Simulation summary

r²SCAN+rVV10 gives BaNpRbS4 (No. 107) a volume of 30.4 Å³ per atom.

r²SCAN gives IrTaZn (No. 189) a volume of 15.2 Å³ per atom.